DFT results

We ran HSE06 on the (11-20) surface of Cr4AuGeC2 [P-6m2] (5.8 Å film) and found that its total magnetic moment per atom is 1.3 μ_B/atom.
We ran PBEsol on a thin (001)-oriented layer of Cu1 Nb2 (ca. 9 Å thick, outermost niobium exchanged for vanadium) and found that its total magnetic moment per atom is 0.5 μ_B/atom.
When the (10-10) Al3 Ni1 Ti2 surface [P63/mmc, hexagonal] (slab thickness = 8.8 Å) is calculated with PBEsol, the total magnetic moment per atom is 0.2 μ_B/atom.
When Mn1 P1 Se4 [C2/m, monoclinic] is calculated with GAM, the total magnetic moment per atom is 0.4 μ_B/atom.
We ran r2SCAN on the (001) surface of RuInO4 [P2/c] (10.4 Å film) (remark: not the ground state) and found that its total magnetic moment per atom is 0.3 μ_B/atom.
We ran HSE06 on B1 Fe6 Ga2 [P-62m, hexagonal] and found that its total magnetic moment per atom is 1.8 μ_B/atom.
We ran PBEsol+SOC on MnCu2In [Fm-3m] and found that its total magnetic moment per atom is 0.9 μ_B/atom. In the lab, it shows a saturation moment per atom of 0.988 μB (L2_1).
When the (010) Co6 Fe1 Ga5 surface [Cmmm, orthorhombic] (slab thickness = 12.1 Å) is calculated with LDA, the total magnetic moment per atom is 0.4 μ_B/atom.
When Co4 Ni1 Ru5 [P4/m, tetragonal] is calculated with TM (remark: doubtful), the total magnetic moment per atom is 0.4 μ_B/atom.
We ran PBEsol on Co1 Ir2 Pt3 [Cmmm, orthorhombic] and found that its total magnetic moment per atom is 0.4 μ_B/atom.
We ran r2SCAN on the (010) Fe1 Pd5 surface [Cmmm, orthorhombic] (slab thickness = 5.7 Å) and found that its total magnetic moment per atom is 0.9 μ_B/atom.
When the (010) surface of TiMn2Pt3 [Cmmm] (5.9 Å film) is calculated with PBEsol (remark: not the ground state), the total magnetic moment per atom is 1.3 μ_B/atom.
We ran HSE12s on MnFe2Pt [I4/mmm] (remark: not the ground state) and found that its total magnetic moment per atom is 2.7 μ_B/atom.
We ran PBEsol on Co8 Ru1 [I4/mmm, tetragonal] and found that its total magnetic moment per atom is 1.4 μ_B/atom.
When Fe2 Ge1 Si1 [P21, monoclinic] is calculated with HSE06, the total magnetic moment per atom is 0.9 μ_B/atom. Measurements on FeSi0.5Ge0.5 (alloy, P213) find a saturation moment per atom of 0.1 μB (polycrystal, spontaneous moment).
When the (001) Ag1 Mn2 Pd6 surface [C2/m, monoclinic] (slab thickness = 7.8 Å) is calculated with r2SCAN (remark: not the ground state), the total magnetic moment per atom is 1.1 μ_B/atom.
We ran PBEsol on Fe2 V3 [P4/mmm, tetragonal] (remark: doubtful: two programs disagree under PBEsol) and found that its total magnetic moment per atom is 0.2 μ_B/atom.
When the (101) surface of Co2Fe [I4/mcm] (6.8 Å film) is calculated with PBEsol, the total magnetic moment per atom is 2.0 μ_B/atom.
We ran HSE06 on the (100) surface of Rb2NaMnF6 [I4/mmm] (11.7 Å film) and found that its total magnetic moment per atom is 0.4 μ_B/atom.
We ran r2SCAN on the (110) Cl6 K2 Pu1 surface [C2/m, monoclinic] (slab thickness = 17.6 Å) and found that its total magnetic moment per atom is 0.4 μ_B/atom.
When the (110) Fe1 Mn1 Ta2 surface [Fm-3m, cubic] (slab thickness = 6.4 Å) is calculated with PBEsol, the total magnetic moment per atom is 0.2 μ_B/atom.
When a freestanding sheet of Hf3 Te8 V1 [R-3m, rhombohedral] (1L nanosheet) is calculated with rev-vdW-DF2 (remark: doubtful), the total magnetic moment per atom is 0.0 μ_B/atom.
We ran r2SCAN on the (100) Co5 Fe2 Ge1 surface [Pbam, orthorhombic] (slab thickness = 7.3 Å) and found that its total magnetic moment per atom is 1.8 μ_B/atom.
We ran r2SCAN on the (100) Se6 Tl1 U2 surface [Immm, orthorhombic] (slab thickness = 3.9 Å) (remark: doubtful) and found that its total magnetic moment per atom is 0.5 μ_B/atom.
When Ag1 Ni1 Pt4 [P4/mmm, tetragonal] is calculated with BEEF-vdW, the total magnetic moment per atom is 0.3 μ_B/atom.
We ran PBEsol on Fe13 Ga1 In2 [Amm2, orthorhombic] and found that its total magnetic moment per atom is 1.9 μ_B/atom.
We ran PBEsol on Al1 Co2 Mo1 [Fm-3m, cubic] and found that its total magnetic moment per atom is 0.6 μ_B/atom.
When the (100) C1 V3 surface [Pmmn, orthorhombic] (slab thickness = 6.2 Å) is calculated with r2SCAN (remark: doubtful: the run may have ended in a false, metastable or unconverged electronic or spin state), the total magnetic moment per atom is 0.4 μ_B/atom.
We ran r²SCAN+rVV10 on the (10-10) Al1 Cu2 Fe1 O4 surface [P-3m1, trigonal] (slab thickness = 7.3 Å) and found that its total magnetic moment per atom is 0.6 μ_B/atom.
When the (001) surface of Hf2CrN3 [Immm] (4.6 Å film) is calculated with PBEsol, the total magnetic moment per atom is 0.6 μ_B/atom.
When the (101) Co2 Ir1 Ti3 surface [P4/mmm, tetragonal] (slab thickness = 8.4 Å) is calculated with r2SCAN, the total magnetic moment per atom is 0.3 μ_B/atom.
When Co2 Ni7 Pd2 Pt1 [I4mm, tetragonal] is calculated with PBEsol, the total magnetic moment per atom is 0.7 μ_B/atom.